Computed values

formula  system  functional  remark  reaction energy per molecule relative to the uncoated surface and gas-phase molecules (negative = favorable) [eV]
bare Cu(100)  ordered monolayer of the sulfonic acid C12H26O3S (R-SO3H → RSO3* + ½ H2, R = dodecyl), 4.51 molecules per nm², 2 per cell  optB88-vdW on rev-vdW-DF2 geometries  not checked against measurements  -2.85